Simulation summary

* MgInAl10 (C2/m): MACE-MPA-0 (machine-learned potential) bulk elastic modulus 72 GPa
* CoNi3Al4 (Im-3m): PET-OMat-S (machine-learned potential) bulk elastic modulus 159 GPa
* tetragonal Hf$_2$Si$_2$SeS (P4mm): DFT (PBEsol) bulk elastic modulus 129 GPa
* In2GaP3 (Cmc21): PET-OMat-S (machine-learned potential) bulk elastic modulus 64 GPa
* Ga3AlB2P6 (Cm): DFT (PBE) bulk elastic modulus 96 GPa
* orthorhombic intermetallic TiPd$_2$Ag (Pmmn): MACE-MPA-0 (machine-learned potential) bulk elastic modulus 147 GPa
* orthorhombic Bi$_4$O$_4$TeSe (Cmmm): SevenNet-0 (machine-learned potential) bulk elastic modulus 70 GPa
* orthorhombic Al$_4$P$_3$As (I2$_1$2$_1$2$_1$): DFT (PBE) bulk elastic modulus 79 GPa
* TiNb2MnP2 (Pmn21): MACE-MPA-0 (machine-learned potential) bulk elastic modulus 184 GPa
* orthorhombic Ga$_5$P$_2$As$_3$ (Imm2): DFT (PBEsol) bulk elastic modulus 75 GPa
* hexagonal manganese iridium germanide MnIrGe$_2$ (P6/mmm): MACE-MPA-0 (machine-learned potential) bulk elastic modulus 136 GPa
* rhombohedral Ca$_4$In$_4$SbAs$_3$ (R3m): PET-OMAD-S (machine-learned potential) bulk elastic modulus 43 GPa